Calculated properties

Compound; Symmetry; System; Theory; Remark; Result
gas-phase reaction MoCl6 → MoCl5 + Cl; -; -; ωB97M-V//PBE0-D3(BJ); -; "bond dissociation energy at 298 K (as an enthalpy) 90.9 kJ mol⁻¹; Gibbs free energy of reaction at 298 K and 1 bar 45 kJ mol⁻¹; Gibbs free energy of reaction at 500 K and 1 bar 13 kJ mol⁻¹; Gibbs free energy of reaction at 700 K and 1 bar -19 kJ mol⁻¹"
Al(C2H5)(acac) fragment on mixed-terminated (Al/Co) CoAl(110); -; acac: acetylacetonate; rev-vdW-DF2; the program warned about an electronic state; "max. C-C bond length (adsorbate) 1.53 Å; longest Al–O bond in the adsorbed species 1.88 Å; longest C–O bond in the adsorbed species 1.46 Å"
a-InGaZnO4 model prepared by cooling at 270 K/ps; -; "Zn atom (neighbours O at 1.88, 1.94 and 2.11 Å; H at 1.67 Å; nearest metal In at 2.98 Å; 1.67 Å from the defect) at interstitial H (charge -1; as H on metal; nearest metals Zn at 1.7 Å, In at 1.8 Å, Ga at 3.0 Å, Zn at 3.0 Å and Ga at 3.5 Å)"; r²SCAN; "such values missed their lab check; a learned potential made the glass; usually not the lowest form at this charge"; "nuclear quadrupole coupling constant C_Q of ⁶⁷Zn 24.5 MHz; electric field gradient asymmetry parameter 0.80"
gaseous Ni(OAc)2; -; name: bis(acetato)nickel; B2GP-PLYP-D3(BJ)//ωB97X-D3(BJ); not checked against measurements; vertical detachment energy (VDE) of the anion 2.40 eV
Cu; #225; Ca substituting for Cu at the (111) coherent twin boundary; PBEsol on r²SCAN geometries; not checked against measurements; segregation energy at the site closest to the fault plane (negative = bound) -0.036 eV
Pca2_1 HfO2 (111) slab in vacuum (5 cation layers); -; polar along c, each face carrying 3 H2O per 45 Å² surface cell; r²SCAN on r²SCAN+rVV10 geometries; "the same calculation in r2SCAN+rVV10 missed its lab check; includes the effect of the field from its faces' net charge"; adsorption energy per H2O relative to the bare film (negative if favorable) -1.341 eV
the gas-phase dissociative electron attachment e⁻ + GaCl2(OPh) → GaCl2 + OPh⁻; -; -; ωB97M-V//ωB97X-D3(BJ); not checked against measurements; reaction threshold energy from thermochemistry at 0 K 0.68 eV
β-Si3N4(0001) terminated with 6.0 NH2 and 6.0 NH groups per nm²; -; reaction N-H* + Ta(NMe2)5 → N-Ta(NMe2)4* + HNMe2 (first ligand exchange), 1.50 nm² surface cell; HSE06-D3(BJ)//r²SCAN+rVV10; "r2SCAN+rVV10 missed its lab check on barriers; includes a rearrangement after desorption"; overall barrier height, largest energy difference between any state and a later, higher one, counting desorption 1.61 eV
a-Al2O3 (7.2 F/nm²); -; "surface Al atom (bonded to 3 O and F, and to Cl of the adsorbate; 3.0 Å below the adsorbate-free surface's top heavy atom) beside reacted HfCl4 (split into Cl3Hf (on F and O) and Cl (on Al)), 0.90 nm⁻² coverage"; r²SCAN ΔSCF on r²SCAN+rVV10 geometries; "its lab check passed, but had no case like this; one small patch, and a learned potential made the glass; the surface is metastable, as it has a lower form; other products may be lower"; "Al 2p3/2 BE shift from the substrate signal -0.13 eV; initial-state Al 2p3/2 chemical shift referenced to the substrate signal -0.15 eV; Al 2p3/2 XPS shift due to final-state effects, measured from the substrate's own peak 0.02 eV"
gaseous MoOFCl; -; name: chlorofluorooxomolybdenum; ωB97M-V without VV10//ωB97X-D3(BJ); -; total dipole moment 0.38 D
amorphous organosilicate dielectric (SiCOH) with a CH2 bridge fraction of 0.25 (model composition Si32C16O48H32); -; one HF molecule; transition-state theory on r²SCAN on r²SCAN+rVV10 geometries; "not checked against measurements; the glass is a bond-switching model; may hold only below about 10^2 Pa; uncertain by an order of magnitude or more; a real film may be far more permeable"; log₁₀[P/(mol m⁻¹ s⁻¹ Pa⁻¹)] for the dilute gas at 25 °C, 5-cell median -14.7
amorphous indium gallium oxide with an atomic In:Ga ratio of 3:1; -; "O atom (of a hydroxyl; neighbours Ga at 1.91 Å (which has 5 O), Ga at 1.95 Å (5 O); H at 0.978 Å; 0.98 Å from the defect) at interstitial H (charge +1; as a hydroxyl; nearest metals Ga at 2.4 Å, In at 2.5 Å, Ga at 2.5 Å, In at 2.6 Å and In at 3.3 Å)"; LAK with a full core hole on r²SCAN geometries; "such values missed their lab check; a learned potential made the glass"; "O K-edge XAS onset shift vs. the same atom in the defect-free structure 2.12 eV; shift in the center of gravity of the O K-edge absorption relative to the same atom without the defect 1.16 eV"
bare Si(100) p(2×2) surface with tilted dimers; -; "surface Si atom (bonded to 3 Si, and to B of the adsorbate; 0.2 Å below the adsorbate-free surface's top heavy atom) beside reacted B2H6 (rearranged), 0.85 nm⁻² coverage"; PBEsol ΔSCF on r²SCAN+rVV10 geometries; "its lab check passed, but had no case like this; other products may be lower"; "silicon 2p3/2 ionisation energy referred to the adsorbate-free surface's vacuum level after calibration against a single measured line 104.20 eV; Si 2p3/2 BE shift from the substrate signal -0.14 eV"
hexagonal Al0.75Sc0.25N (layered, basal planes fixed flat) with site occupancies of 4.17% Zn (cation) and 4.17% O (anion); -; zero stress, one Al34Sc12Zn2N46O2 special quasirandom structure (SQS); HSE06 on r²SCAN+rVV10 geometries; not checked against measurements; energy difference from the wurtzite phase, E − E_wurtzite 128.9 meV per formula unit
the reaction MoO2Cl2* + SiI3* → MoO2Cl* + SiClI3* on Si-terminated tetragonal MoSi2(112); -; -; rev-vdW-DF2; "this method puts whole depositions too far uphill; the surface itself rearranges; an adsorbate has partly split"; reaction energy for separately adsorbed reactants and products -0.71 eV
4H-SiC; #186; Se_C, C(h) site, total magnetization 1 μ_B (q = +1) and 0 μ_B (q = 0); r²SCAN; -; "generalised configuration coordinate offset ΔQ between the +1 and 0 charge states 1.08 amu^½ Å; maximum atomic displacement between charge states +1 and 0 0.15 Å"
V_OH defect (one H inside an O vacancy) in a-In-Ga-Zn-O with In:Ga:Zn = 1:4:1; -; q = -1, H–Ga = 1.57 Å, H–Zn = 2.23 Å, nearest O at 2.60 Å from H; r²SCAN; "a learned potential made the glass; this method's wavenumbers just missed their lab check"; "highest harmonic wavenumber of H 1848 cm⁻¹; net charge on H by Bader partitioning -0.44 e"
ion-pair production in the gas phase (e + GaH(AsH3) → Ga(AsH3)⁺ + H⁻ + e); -; -; r²SCAN-D4//ωB97X-D3(BJ); not checked against measurements; reaction threshold energy from thermochemistry at 0 K 7.62 eV
an As dangling bond (backed by two Ga and one In) with O in place of the As near the interface of Al2O3 on In0.5Ga0.5As(110); -; 0.6 Å into the In0.5Ga0.5As from interface 1, the upper (110) face of In0.5Ga0.5As against Al2O3; HSE; "one site in one model; the defect moves or rebonds away from this site; not checked against measurements"; passivation reaction energy (negative if exothermic) exchanging atoms with O2 molecules and grey As (Fermi level at mid-gap of In0.5Ga0.5As) -1.42 eV
Ta; #229; Mn_Ta–V_Ta center, ground-state configuration along the migration path; r²SCAN; the same calculation in PBEsol missed its lab check; "P_min, lowest principal value of the elastic dipole tensor Pij (P > 0 for expansion) -20.5 eV; median of the three elastic dipole tensor eigenvalues (positive when the crystal tends to expand) -19.9 eV; largest principal value of the elastic dipole tensor (positive for lattice expansion) -19.9 eV"
the reaction CH2C(O)CHC(C)O* → CH2C(O)CHCC* + O* on Ru(10-11); -; -; rev-vdW-DF2; -; "C–O distance in the transition state, breaking bond 2.01 Å; rigid-slab imaginary frequency at the first-order saddle point, given as a positive number 427 cm⁻¹; net QTAIM charge on the adsorbate in the transition state -1.83 e; zero-point vibrational energy correction to the forward reaction barrier -0.08 eV"
amorphous In-Ga-Zn-O (In:Ga:Zn = 5:1:6); -; "In atom (bonded to 5 O; 2.59 Å from the defect) at an O vacancy holding two H (charge +2; as one H on metal and a hydroxyl; the missing O was bonded to 3 In; nearest metals In at 2.0 Å, In at 2.3 Å, In at 2.6 Å, In at 2.9 Å and In at 3.3 Å)"; r²SCAN; "not checked against measurements; a learned potential made the glass; without the cell's charged background, about 0.2 eV higher per unit of positive charge; with the core hole its sign may differ"; "initial-state contribution to the In 1s binding energy shift from the average over In atoms in the defect-free film 0.20 eV; initial-state contribution to the In 1s binding energy shift, referenced to the same atom with no defect present 0.23 eV"
gaseous SiF; -; name: fluorosilylidyne radical; ωB97X-D3(BJ); -; "zero-point energy 0.053 eV; harm. freq. 852 cm⁻¹"
adsorbed Al atom on Mo(321); -; -; rev-vdW-DF2; this method missed its lab check; formation energy referenced to solid Al -1.28 eV
cubic diamond (C); -; F_i, in the q = +1 charge state; HSE; "from a small supercell, whose images affect the defect strongly; rough, as an atom is too loosely held to be harmonic"; "on-site force constant of F along the softest direction 5.3 eV/Å²; F self-force constant in the principal direction of intermediate stiffness 24.1 eV/Å²; F self-force constant along the stiffest principal axis 103 eV/Å²"
LiBr(g) + e⁻ → Li⁻(g) + Br(g); -; -; ωB97M-V//ωB97X-D3(BJ); not checked against measurements; reaction threshold energy from thermochemistry at 0 K 3.71 eV
amorphous SiO2 with 4.1 OH per nm²; -; "reaction O-H* + MoO2Cl2 → O-MoO2Cl* + HCl at a full inhibitor layer of tris(dimethylamino)(methyl)silane (bound by SiMe(NMe2)3 + H* → SiC5H15N2* + C2H7N; 1.4 per nm²), less one molecule per cell,, 1.45 nm² cell"; r²SCAN+rVV10; "not checked against measurements; one patch of a glass that a learned potential made; the slab has a lower form"; "TS energy relative to separated reactants -0.18 eV; barrier height measured from the adsorbed state 0.73 eV; reaction energy before product desorption, relative to the separated reactants -0.65 eV; reaction energy to the fully separated products, referenced to the separated reactants -0.10 eV"
AlN (wurtzite), Sc content 25% of cation sites; -; (0001) film, εxx = εyy = -3%, single SQS cell (Al36Sc12N48), single ferroelectric domain; LDA; not checked against measurements; substrate-clamped piezoelectric constant d33,f in the out-of-plane direction 4.83 pm/V
O vacancy in amorphous Ga–Zn–O with a cation ratio Ga:Zn of 2:1; -; 168-atom model no. 3; r²SCAN + transition-state theory; "a learned potential made the glass; not checked against measurements"; "log10 of the defect diffusion coefficient in cm²/s for charge state +2 at 100 °C -24.4; log10 of the defect diffusion coefficient in cm²/s for charge state +2 at 200 °C -19.4; log10 of the defect diffusion coefficient in cm²/s for charge state +2 at 300 °C -16.1; log10 of the defect diffusion coefficient in cm²/s for charge state +2 at 400 °C -13.8"
gas-phase dissociative electron attachment e⁻ + Ga(MeCp)Me2 → GaMe2 + MeCp⁻; -; -; r²SCAN-D4//ωB97X-D3(BJ); not checked against measurements; reaction threshold energy from thermochemistry at 0 K 1.25 eV
bare CoSi2(111), ending in a Si-Co-Si trilayer; -; "C atom (bonded to 2 H, N and C; one of 4 alike) of intact adsorbed Zr(NEtMe)4, coverage 0.91 per nm²"; PBEsol ΔSCF on r²SCAN+rVV10 geometries; not checked against measurements; core-level C 1s binding-energy shift (relative to C bonded to 2 H, N and C in gaseous Zr(NEtMe)4, after adding the adsorbate-free surface's work function) 0.11 eV
gas-phase reaction GaMe2(NEtMe) → GaMe(NEtMe) + Me; -; -; PBE0-D3(BJ); not checked against measurements; "bond dissociation energy at 298 K (as an enthalpy) 311.3 kJ mol⁻¹; reaction entropy at 298 K and 1 bar 148 J/(mol K)"